Computed values

Task: estimate the PBEsol on HSE06 geometries result for Mo on Si's site in 3C-SiC in F-43m (3C polytype, charge 0, spin 1, about Td symmetry).
Answer: net spin magnetization summed over all C sites 0.28 electrons, net spin magnetization summed over all Mo sites 1.38 electrons and net spin magnetization summed over all Si sites 0.34 electrons

Task: estimate the DD-PBE0 on HSE06 geometries result for the point defect Ni(C) in cubic diamond (C) (spin-1/2 center with charge +1 and roughly C_2v symmetry).
Answer: net spin magnetization summed over all C sites 0.70 electrons and net spin magnetization summed over all Ni sites 0.30 electrons